First-principles data

Task: estimate the r²SCAN result for one oxygen atom introduced into the amorphous WN structure (mean over sampled cells, zero-point vibrations neglected) (remark: not checked against measurements; the glass itself settled at a site, which makes this unsure; a learned potential made the glass).
Answer: solution energy at the most stable site (per atom, from triplet O2 gas) -2.64 eV

Task: estimate the r²SCAN+rVV10//rev-vdW-DF2 result for surface decomposition of MoOBr2* to MoOBr* + Br* on the Si termination of tetragonal-phase MoSi2(112) (remark: this method puts whole depositions too far uphill).
Answer: reaction energy (each species adsorbed separately) -0.59 eV

Q: What does harmonic transition-state theory on rev-vdW-DF2 give for the reaction Ir(cyclo[CCH2CH2CHCHCH2CH2CH])(EtCp)* → Ir(EtCp)* + cyclo[CCH2CH2CHCHCH2CH2CH]* on Ir(211) (remark: this method missed its lab check on barriers; the barrier may be far too high, as the path may not begin at the reactant's lowest pose; only an estimate, as no saddle converged)?
A: The log10 of the forward rate constant in s⁻¹ (200 °C) is -8.7, the log10 of the forward rate constant in s⁻¹ (300 °C) is -4.4, the log10 of the forward rate constant in s⁻¹ (400 °C) is -1.5 and the log10 of the backward rate constant in s⁻¹ (300 °C, per site at unit coverages) is -8.6.

Task: estimate the r²SCAN result for N segregated to the coincidence interface between Mo(110) and TiN(001) (area per solute 0.84 nm², supercell with 12:10 surface cells, rotation angle 26.2°, in-plane strains in TiN of -1.9% and -4.1%) (remark: not checked against measurements; an idealized interface, with no sites tried inside the TiN; the fracture surfaces are metastable).
Answer: free-surface segregation energy from an interstitial site in bulk Mo (negative if bound) (solute on the Mo fracture surface) -2.62 eV

Task: estimate the scalar-relativistic CCSD(T) result for an isolated neutral Ni–Nb atom pair (lowest electronic state found, head-on collision, vs. center-of-mass energy) (remark: not checked against measurements; less sure, as one determinant describes the pair poorly).
Answer: distance of closest approach (at 100 eV) 1.009 Å and distance of closest approach (at 300 eV) 0.801 Å

Q: What does r²SCAN+rVV10 give for Hf0.5Zr0.5O2 (polar orthorhombic Pca2₁) doped with Sr on 6.25% of the cation sublattice and charge-balanced by vacancies on 3.12% of O sites ((111) film, biaxial strain ε = +2%, one quasi-random cation arrangement in a Hf15Zr15Sr2O62 cell) (remark: not checked against measurements)?
A: The calculated band gap (counting any defect levels) is 4.01 eV.

Q: What does rev-vdW-DF2//r²SCAN+rVV10 give for the reaction [C2H5O]* + MoO2Cl2 → Cl* + [C2H5O]MoO2Cl at a full inhibitor layer of ethanol (bound by EtOH → C2H5O* + ½ H2; 5.4 per nm²) on clean (0001) facet of Co (1.47 nm² periodic slab model) (remark: not checked against measurements)?
A: The reaction energy (from the separated reactants to the adsorbed products) is -1.44 eV.

Q: What does PBEsol ΔSCF on r²SCAN+rVV10 geometries give for a surface Ni atom (bonded to H, 6 Al and 4 Ni, and to Si of the adsorbate; 0.1 Å above the adsorbate-free surface's top heavy atom; one of 2 alike) beside intact adsorbed SiH3Cl on bare (110) face of NiAl (at a coverage of 1.08/nm²) (remark: its lab check passed, but had no case like this; partly dissociated, with a bond stretched by over 18%; at best metastable, as a reacted form is lower)?
A: The core-level Ni 2p3/2 binding energy (from the Fermi level, calibrated to one measured line) is 853.35 eV and the core-level Ni 2p3/2 binding-energy shift (relative to the substrate's own line) is 0.48 eV.

Task: estimate the r²SCAN result for the Σ5 (210)[001] symmetric tilt grain boundary in fcc Cu (pulled along its normal at 0 K with the lateral lattice held, 30-site bicrystal 3.6 Å across at its narrowest with boundaries 12 Å apart, 450 eV cutoff, strain counted from the clean bicrystal's length).
Answer: distance between the Cu-Cu neighbours that the load stretches most (at the highest stress) 3.28 Å, radius of the largest void, to the nearest nucleus (at the highest stress) 2.3 Å and largest lateral slip between neighbouring atoms (at the highest stress) 0.1 Å

Q: What does PBEsol on HSE06 geometries give for a N-on-O antisite in sinoite (disilicon dinitride oxide) (charge state +1, S = 1, approximately Cs symmetry) (remark: such values missed their lab check; HSE06, which gave the structure, may spread the hole too far; not corrected for spin contamination)?
A: The zero-field splitting D (spin-spin part only) is 23664 MHz and the size of the zero-field splitting E (spin-spin part only) is 214 MHz.

Task: estimate the transition-state theory on ωB97M-V//r²SCAN+rVV10 result for the reaction O-H* + MoCp2H2 → O-MoH(C5H5)2* + H2 (MoCp2H2 = bis(cyclopentadienyl)dihydridomolybdenum) on hydroxylated m-ZrO2(-111) with 4.5 × 10¹⁴ bridging OH/cm² (1.33 nm² surface unit cell, gas-phase pressure of 10 Pa) (remark: r2SCAN+rVV10 missed its lab check on sticking probabilities; includes a rearrangement of the surface; with estimated vibrations).
Answer: log10 of the net rate per site in s⁻¹, ignoring competing reactions (150 °C) -14.7, log10 of the net rate per site in s⁻¹, ignoring competing reactions (250 °C) -12.0, log10 of the net rate per site in s⁻¹, ignoring competing reactions (350 °C) -10.2 and log10 of the net rate per site in s⁻¹, ignoring competing reactions (450 °C) -8.8

Task: estimate the DD-PBE0 on r²SCAN geometries result for a single Mo interstitial in borosilicate glass containing four B per 15 Si atoms (charge: 0, configurational average over supercells) (remark: not checked against measurements; the glass is a bond-switching model).
Answer: barrier to migrate 10 Å from its lowest site 1.92 eV

Q: What does rev-vdW-DF2 on r²SCAN+rVV10 geometries give for the reaction B-O + HF → B-F + H-O of one molecule with one B-O bond in Si28B6P4O75 model of BPSG with three B and two P for every 14 Si (lowest located in a site search for this bond type) (remark: barely checked against measurements; the glass is a bond-switching model; probably about 0.2 eV too low, to judge by coupled cluster on molecules; the molecule may have easier ways to react; the attacked bond doesn't fully break)?
A: The transition-state energy (relative to the free gas and the empty glass) is 0.60 eV.

Q: What does CCSD(T)//ωB97X-D3(BJ) give for the gas-phase dissociative electron attachment e⁻ + HOCl → ClO + H⁻ (remark: not checked against measurements)?
A: The thermochemical threshold energy at 0 K is 3.31 eV.

Task: estimate the r²SCAN result for an O atom (bonded to 3 In; to 4 In without the defect; 3.57 Å from the defect) at interstitial H (charge -1; as a hydroxyl; nearest metals In at 2.4 Å, In at 2.5 Å, In at 2.6 Å, Ga at 2.9 Å and In at 2.9 Å) in a-InGaO (In:Ga = 3:1) (remark: not checked against measurements; a learned potential made the glass; it may ionize in a larger cell; metals trap two of the electrons, and in HSE06 such forms are almost never as stable as charge +1; without the cell's charged background, about 0.2 eV higher per unit of positive charge; with the core hole its sign may differ).
Answer: initial-state O 1s binding-energy shift (relative to its element's mean in the defect-free film) -0.56 eV and initial-state O 1s binding-energy shift (relative to the same atom without the defect) -0.73 eV

Q: What does HSE06-D3(BJ)//r²SCAN+rVV10 give for the reaction Hf* + 4 F* + 4 C2H6(g) → Hf vacancy + Hf(C2H5)4(g) + 4 HF(g) at a top Hf atom (originally bonded to 5 F and 1 O) on amorphous HfO2 with 6.7 F per nm² (1.19 nm² cell) (remark: r2SCAN+rVV10 missed its lab check on which materials etch; one patch of a glass that a learned potential made; the surface is metastable, as it has a lower form)?
A: The overall reaction energy per atom removed is 13.66 eV.

Q: What does PBE0-D3(BJ) give for the gas-phase reaction SiH2(NHtBu)2 + HF → SiH2F(NHtBu) + tBuNH2 (remark: not checked against measurements)?
A: The reaction enthalpy at 298 K is -81.8 kJ/mol and the reaction entropy at 298 K and 1 bar is 41 J/(mol K).

Q: What does LAK on r²SCAN geometries give for In2O3 (Ia-3) with Sn on 6.25% of the In sites (1.9×10²¹ cm⁻³) (periodic array of neutral dopants, site beside 6 O, at the undoped r2SCAN lattice, site symmetry -3, no spin-orbit coupling) (remark: not checked against measurements; another form is close in energy, and other methods may prefer it)?
A: The Fermi level above the conduction band edge (undoped host with as many electrons in jellium) is 1.660 eV.

Task: estimate the transition-state theory with Eckart tunneling on r²SCAN-D4//ωB97X-D3(BJ) result for the gas-phase reaction Ru(tmm)(CO)2 + Si(OH)(NH2)3 → RuH(OSi(NH2)3)(tmm)(CO)2 (second reactant: a molecular model of a silanol on nitride; surface modeled: silicon nitride; tmm: trimethylenemethane) (remark: not checked against measurements; in ωB97M-V at 300 °C it's limited by the product's own Gibbs energy, so only an upper bound; the pair has a much lower bound form, so the molecule may stay on the site instead; the new group bends back onto the metal, which a surface may not allow; a species has a lower, rearranged form; needs a change of spin, so may be far slower; a species is a high-lying triplet, not what would really form).
Answer: log10 of the rate constant in cm³ molecule⁻¹ s⁻¹ (100 °C, singlet path, high-pressure limit) -25.1, log10 of the rate constant in cm³ molecule⁻¹ s⁻¹ (200 °C, singlet path, high-pressure limit) -23.2, log10 of the rate constant in cm³ molecule⁻¹ s⁻¹ (300 °C, singlet path, high-pressure limit) -21.9 and log10 of the rate constant in cm³ molecule⁻¹ s⁻¹ (400 °C, singlet path, high-pressure limit) -21.0

Task: estimate the transition-state theory with Eckart tunneling on ωB97M-V//ωB97X-D3(BJ) result for the gas-phase reaction Hf(MeCp)2(CH3)2 + cyclo[OSiH2OSiH2OSiH2] → Hf(OSiH2OSiH2OSiH2CH3)(MeCp)2(CH3) (second reactant: a molecular model of a siloxane ring of three Si; surface modeled: silica) (remark: not checked against measurements).
Answer: log10 of the rate constant in cm³ molecule⁻¹ s⁻¹ (100 °C, high-pressure limit) -27.4, log10 of the rate constant in cm³ molecule⁻¹ s⁻¹ (200 °C, high-pressure limit) -25.3, log10 of the rate constant in cm³ molecule⁻¹ s⁻¹ (300 °C, high-pressure limit) -23.9 and log10 of the rate constant in cm³ molecule⁻¹ s⁻¹ (400 °C, high-pressure limit) -22.9

Task: estimate the r²SCAN+rVV10 result for the reaction La-O + HF → La-F + H-O of one molecule with one La-O bond in amorphous phase of LaAlO3 (at one 2.59 Å bond picked as typical, with the attacked La bonded to 7 O, and the leaving O to 1 Al and 3 La at angles of 92°, 99° and 102° to the bond, in the product) (remark: a learned potential made the glass; other bonds change too; the molecule falls apart with no barrier).
Answer: distance from the attacked La to the leaving O 3.46 Å, distance from the attacked La to the molecule's F 2.39 Å, distance from the molecule's F to the transferred H 2.57 Å and distance from the leaving O to the transferred H 1.00 Å

Q: What does DD-RSH-CAM give for Sb-site H in AlSb (aluminium antimonide) (F-43m, cubic)?
A: The distance from the H atom to its nearest neighbour, Al (charge +2) is 1.62 Å, the displacement of the H atom from the lattice site (charge +2) is 0.89 Å, the distance from the H atom to its nearest neighbour, Al (charge 0) is 1.61 Å, the displacement of the H atom from the lattice site (charge 0) is 1.14 Å, the distance from the H atom to its nearest neighbour, Al (charge -2) is 1.68 Å and the displacement of the H atom from the lattice site (charge -2) is 1.34 Å.

Q: What does ωB97X-D3(BJ) give for the gas-phase reaction MoO2Br2 + Si(OH)(OSiH3)3 → MoO2(OSi(OSiH3)3)Br + HBr (second reactant: a molecular model of a lone silanol; surface modeled: silica)?
A: The reaction entropy at 298 K and 1 bar is -56.0 J/(mol K) and the zero-point contribution to the reaction enthalpy is -8.6 kJ/mol.

Q: What does transition-state theory on HSE06-D3(BJ)//r²SCAN+rVV10 give for (ethylcyclopentadienyl)(pyrrolyl)ruthenium adsorbed on a full inhibitor layer of bis(dimethylamino)dimethylsilane (bound by SiMe2(NMe2)2 + H* → SiC4H12N* + C2H7N; 2.1 per nm²) on amorphous SiO2 with 4.1×10¹⁴ OH/cm² (1.45 nm² surface unit cell, gas-phase pressure of 10 Pa) (remark: not checked against measurements; one patch of a glass that a learned potential made; the slab has a lower form; with estimated vibrations)?
A: The log10 of the equilibrium fractional coverage by the intact molecule, ignoring reactions (250 °C) is -7.9.

Q: What does HSE06 on r²SCAN geometries give for a Zn atom (bonded to 4 O; 2.44 Å from the defect) at interstitial H (charge -1; as a hydroxyl; nearest metals Zn at 2.4 Å, Zn at 2.4 Å, Zn at 2.5 Å, Ga at 2.8 Å and In at 3.0 Å) in amorphous In-Ga-Zn oxide (In:Ga:Zn = 1:1:2) (remark: such values missed their lab check; a learned potential made the glass; it may ionize in a larger cell; metals trap two of the electrons, and in HSE06 such forms are almost never as stable as charge +1)?
A: The quadrupole coupling C_Q of ⁶⁷Zn is 29.7 MHz.

Q: What does r²SCAN give for a free-standing 0.76 nm thick (100) film of Rh (Fm-3m) (4 atomic layers, with 6.9 N atoms/nm² adsorbed in an ordered layer on the top face, 300 K, current along [001]) (remark: not checked against measurements)?
A: The ballistic conductance per width (Fermi level shifted by -0.2 eV) is 14.2 G₀/nm, the ballistic conductance per width (Fermi level shifted by -0.1 eV) is 15.5 G₀/nm, the ballistic conductance per width (Fermi level shifted by +0.1 eV) is 12.4 G₀/nm and the ballistic conductance per width (Fermi level shifted by +0.2 eV) is 13.3 G₀/nm.

Q: What does RPBE//rev-vdW-DF2 give for Sc2C (discandium carbide) (P-3m1, trigonal) (remark: not checked against measurements)?
A: The harmonic enthalpy of formation at 298 K is -0.451 eV/atom.

Task: estimate the r²SCAN result for a Ga atom (bonded to 4 O; to 5 O without the defect; 2.60 Å from the defect) at an O vacancy holding one H (charge -1; as H on metal; the missing O was bonded to 1 In, 2 Ga and 1 Zn; nearest metals Zn at 1.6 Å, In at 2.0 Å, Ga at 2.3 Å, In at 3.2 Å and Ga at 3.4 Å) in amorphous InGaZnO4 with a low mass density of 5.24 g cm⁻³ (remark: such values missed their lab check; a learned potential made the glass; it may ionize in a larger cell; metals trap two of the electrons, and in HSE06 such forms are almost never as stable as charge +1; the sign means little, as η is near 1).
Answer: quadrupole coupling C_Q of ⁷¹Ga -20.7 MHz and field-gradient asymmetry η 0.90

Task: estimate the B2GP-PLYP-D3(BJ)//ωB97X-D3(BJ) result for electron-impact dissociative attachment of AsOI2 gas forming AsI2 and O⁻ (remark: not checked against measurements).
Answer: thermochemical threshold energy at 0 K 1.98 eV

Q: What does HSE give for V_O–Cl complex near the a-HfO2/a-In2O3 interface (depth in a-HfO2 = 2.0 Å, relative to interface 1) (remark: one site in one model; a metastable level; this method missed its lab check)?
A: The transition level above valence band of amorphous In2O3 (+2/+1) is 0.97 eV.

Task: estimate the ωB97M-V//ωB97X-D3(BJ) result for the gas-phase dissociation C6H5I⁺ → Ph⁺ + I (parent molecule: iodobenzene) (remark: not checked against measurements).
Answer: dissociation energy at 0 K 2.26 eV

Q: What does DFT-LDA give for a stack of α-In2Se3-type Ga2Se3 (fourfold side up), α-In2Se3-type Ga2Se3 (fourfold side down) and α-In2Se3-type Ga2Se3 (fourfold side up) (bottom to top) in AcBbA BcCaB CbAaC stacking (stacking order: bottom → top, anions: uppercase) (remark: not checked against measurements)?
A: The valence band maximum relative to the vacuum above is -4.876 eV and the conduction band minimum relative to the vacuum above is -4.180 eV.